m-HfO2, N-on-O substitution adjacent to a Zr-on-Hf substitution, O site (4 × Hf, 2.14–2.25 Å), q = -1 / DFT (r2SCAN) (remark: such values missed their lab check) / O 1s XPS binding energy shift from the pristine host (initial-state approximation, one atom 2.1 Å away from the defect center): -0.34 eV / initial-state O 1s core-level binding-energy shift relative to the perfect crystal, averaged over 2 atoms 2.2 Å from the defect center: -0.26 eV / O 1s BE(defective) − BE(pristine), initial state only, 2-atom mean for the lower-valued of 2 kinds of site at 3.0 Å from the defect centre: -0.26 eV / O 1s BE(defective) − BE(pristine), initial state only, single atom, higher-valued of 2 kinds of site at 3.0 Å from the defect centre: -0.20 eV / O 1s XPS binding energy shift from the pristine host (initial-state approximation, one atom 3.3 Å away from the defect center): -0.26 eV / initial-state O 1s core-level binding-energy shift relative to the perfect crystal, averaged over 2 atoms 3.5 Å from the defect center: -0.22 eV